Computed values

In6GaAlN8 (space group P3m1) / PET-OMat-S (machine-learned potential) / formation energy -0.20 eV atom⁻¹
Pb2SrTi3O9 (space group Amm2, #38) / DFT (PBEsol) / formation energy -2.70 eV atom⁻¹
WMn (space group Pm-3m, #221) / DFT (PBEsol) (remark: not the ground state) / formation energy 0.11 eV atom⁻¹
ordered ZnS0.5Se0.5 (space group Cm, #8) / DFT (LDA) (remark: doubtful: it includes the strain energy of another functional's geometry) / formation energy -0.68 eV atom⁻¹
MoW6Co (space group P-6m2, #187) / DFT (PBE) (remark: doubtful: it includes the strain energy of another functional's geometry) / formation energy 0.46 eV atom⁻¹
ZrSi5C6 (space group P3m1, #156) / DFT (PBE) / formation energy -0.14 eV atom⁻¹
zinc-blende germanium carbide (space group F-43m, #216) / SevenNet-0 (machine-learned potential) / formation energy 0.40 eV atom⁻¹
GaB3N2P2 (space group Pmm2, #25) / rev-vdW-DF2 / formation energy -0.08 eV atom⁻¹
Ga2PSb (space group P-4m2) / PBE+D3 / formation energy -0.24 eV atom⁻¹
wurtzite cadmium(II) telluride (space group P6_3mc, #186) / revPBE+D3(BJ) / formation energy -0.29 eV atom⁻¹ [experiment: CdTe (F-43m): formation enthalpy -92 kJ/mol (298 K)]
MgCu3O4 (space group Pm) / DFT (PBEsol) / formation energy -1.00 eV atom⁻¹
Ni2PdSn (space group Fm-3m) / DFT (PBE) / formation energy -0.21 eV atom⁻¹
Cs2VPbI6 (space group Fm-3m, #225) / LAK (remark: doubtful: it includes the strain energy of another functional's geometry) / formation energy -1.33 eV atom⁻¹
Zn3HgS2Se2 (space group Cm, #8) / DFT (PBEsol) (remark: doubtful: it includes the strain energy of another functional's geometry) / formation energy -0.57 eV atom⁻¹
GeTiO4 (space group P321) / LAK (remark: doubtful: it includes the strain energy of another functional's geometry) / formation energy -2.53 eV atom⁻¹
Mg2Cd2CaZnS6 (space group Cm, #8) / DFT (LDA) (remark: doubtful: it includes the strain energy of another functional's geometry) / formation energy -1.17 eV atom⁻¹
Ge2Sc2Se5 (space group P-3m1) / rev-vdW-DF2 / formation energy -1.04 eV atom⁻¹
ordered HfS1.75Se0.25 (space group Pm, #6) / PET-OMAD-S+D3(BJ) (machine-learned potential) / formation energy -1.66 eV atom⁻¹
ordered Mn3Sn0.5Ge0.5 (space group P4/mmm, #123) / revPBE (remark: not the ground state; doubtful: it includes the strain energy of another functional's geometry) / formation energy 0.08 eV atom⁻¹
Sr3VP3 (space group Cmce, #64) / DFT (PBE) / formation energy -0.94 eV atom⁻¹
IrCo3GeSi3 (space group Pm) / DFT (PBEsol) / formation energy -0.55 eV atom⁻¹
YIn2AlN4 (space group I-4m2, #119) / DFT (PBE) (remark: doubtful: it includes the strain energy of another functional's geometry) / formation energy -0.44 eV atom⁻¹
ordered Hf0.5Zr0.5O2 (space group P2_1/c, #14) / DFT (r2SCAN) (remark: doubtful: it includes the strain energy of another functional's geometry) / formation energy -3.82 eV atom⁻¹
NbSSe (space group P-3m1, #164) / DFT (LDA) (remark: doubtful: it includes the strain energy of another functional's geometry) / formation energy -1.07 eV atom⁻¹